Calculated properties

ωB97M-V/SMD//B3LYP-D4 predicts that TS2 (aqueous Si–O cleavage by HF2⁻, Si(OH)2F-OSiH3 cluster model of SiO2) (4 further explicit waters, etchant at 1 mol/L, associative path; at this point: H transfer) has a bond order (Wiberg) of the Si–O linkage to the departing fragment of 0.42, an IAO net charge q(Si) of the central atom of 1.95 e and a leaving-oxygen IAO charge of -0.92 e.
ωB97M-V/SMD//B3LYP-D4 gives the second intermediate in the aqueous cleavage of the Si-O bond of Si(C6H5)(OH)2-OSiH3 (a cluster model of a low-k film or a silane's monolayer) by water (3 further explicit waters, in pure water, associative path; at this point: adduct) a bond order (Wiberg) of the Si–O linkage to the departing fragment of 0.44, an IAO net charge q(Si) of the central atom of 1.77 e and a leaving-oxygen IAO charge of -0.97 e.
ωB97M-V/SMD//B3LYP-D4 predicts that the first transition state in the aqueous cleavage of the Si-O bond of SiF3-OGa(OH)2(H2O) (a cluster model of a silicate of Ga) by H3PO4 (3 further explicit waters, etchant at 1 mol/L, associative path; at this point: Si-O forms) has a bond order (Wiberg) of the Si–O linkage to the departing fragment of 0.84, an IAO net charge q(Si) of the central atom of 2.04 e, a leaving-oxygen IAO charge of -1.01 e and a WBI of the forming Si–O bond of 0.23.
ωB97M-V/SMD//B3LYP-D4 predicts that the first transition state in the aqueous cleavage of the Si-O bond of SiF-O at a corner of the prism Si6O9, on the edge between its two triangles, whose other corners bear H (a cluster model of SiO2) by water (3 further explicit waters, in pure water, associative path; at this point: Si-O forms) has a bond order (Wiberg) of the Si–O linkage to the departing fragment of 0.70, an IAO net charge q(Si) of the central atom of 1.96 e, a leaving-oxygen IAO charge of -1.00 e and a WBI of the forming Si–O bond of 0.21.